First-principles data

At the one-shot HSE06 on r2SCAN+rVV10 orbitals and geometries level, a t-Hf0.5Zr0.5O2 (110) slab in vacuum (P42/nmc, 6 cation layers) (cations ordered in alternating Hf and Zr planes, 3 H2O added to each face of the 26 Å² surface cell, Miller indices for a 3.6 × 3.6 × 5.2 Å cell) (remark: not checked against measurements) shows an energy relative to the bulk monoclinic (P21/c) phase and free H2O at 0 K of 23.1 meV per cation and an energy of the crystal that it was cut from relative to the bulk monoclinic (P21/c) phase of 125.9 meV per cation. At the r2SCAN on r2SCAN+rVV10 geometries level, a t-ZrO2 (101) slab in vacuum (P42/nmc, 5 cation layers) (indexed with a = 3.6 Å, b = 3.6 Å, c = 5.2 Å, coverage of 4 H2O per 45 Å² on each surface) (remark: not checked against measurements) shows an energy relative to the bulk monoclinic (P21/c) phase and free H2O at 0 K of -11.8 meV per cation and an energy of the crystal that it was cut from relative to the bulk monoclinic (P21/c) phase of 79.8 meV per cation. According to LDA on r2SCAN+rVV10 geometries, a freestanding HfO2 membrane with (010) faces and 6 cation layers, derived from the antipolar orthorhombic Pbca polymorph (indexed with a = 10.0 Å, b = 5.2 Å, c = 5.0 Å, coverage of 5 H2O per 50 Å² on each surface) (remark: not checked against measurements) has an energy relative to the bulk monoclinic (P21/c) phase and free H2O at 0 K of -160.4 meV per cation and an energy of the crystal that it was cut from relative to the bulk monoclinic (P21/c) phase of 28.9 meV per cation.